{"compound": "Mo2TaHf", "space_group": "P4/mmm, tetragonal", "method": "PET-OMAD-S (machine-learned potential)", "arithmetic mean of the Voigt and Reuss shear moduli [GPa]": 38.19, "aggregate Young's modulus Y (VRH) [GPa]": 106.6, "elastic modulus C11 [GPa]": 246.2, "elastic modulus C12 [GPa]": 141.1, "elastic modulus C13 [GPa]": 134.6, "elastic modulus C33 [GPa]": 231.4}